Simulation summary

Q: What does RPBE on rescaled r²SCAN geometries give for vacancy-trapped argon in aluminum (Fm3̄m, No. 225) (remark: not checked against measurements; the small cell strains the interstitial, raising its energy)?
A: The log₁₀(N_vac/N_host) for a trapped Ar fraction of 0.5 at T = 100 °C is -40.0, the log₁₀(N_vac/N_host) for a trapped Ar fraction of 0.5 at T = 400 °C is -21.7 and the log₁₀(N_vac/N_host) for a trapped Ar fraction of 0.5 at T = 800 °C is -13.3.